At the TASK level, oxygen vacancy near the a-HfO$_{2}$/a-In$_{3}$GaZn$_{2}$O$_{8}$ interface (a-In$_{3}$GaZn$_{2}$O$_{8}$ side of interface 1, d = 6.4 Å) (remark: one site in one model; the glass itself may hold the carrier; a lower structure may be missing; the same calculation in HSE06 missed its lab check) shows a (+2/0) charge transition level above the VBM of amorphous In$_{3}$GaZn$_{2}$O$_{8}$ of 1.86 eV. According to r²SCAN, an O vacancy near the interface of amorphous Al2O3 on amorphous In3GaZn2O8 (5.2 Å into the amorphous In3GaZn2O8 from interface 2, at a site bonded to 2 In + 2 Zn) (remark: one site in one model; one charge is only metastable; the glass itself may hold the carrier; a lower structure may be missing; the same calculation in HSE06 missed its lab check) has a (+2/+1) charge transition level above the VBM of amorphous In$_{3}$GaZn$_{2}$O$_{8}$ of 1.93 eV and a (+2/0) charge transition level above the VBM of amorphous In$_{3}$GaZn$_{2}$O$_{8}$ of 1.43 eV.